Simulation summary

InSnSb in P3m1, (11-20) slab, thickness t = 8.6 Å / PBEsol / work function 4.27 eV
ordered Sr0.5Ca1.5Si0.25Ge0.75 in Pm / N12 (remark: doubtful: the gap is so narrow that the bands may be crossed or inverted) / theoretical band gap 0.05 eV
WVS4 in Cm / LDA / density of electronic states g(E) within roughly 0.2 eV on either side of the Fermi level 0.486 states/eV per atom
MgTi2Ir2 in P4/mbm, (100) slab, thickness t = 11.1 Å / r2SCAN+SOC / work function 3.95 eV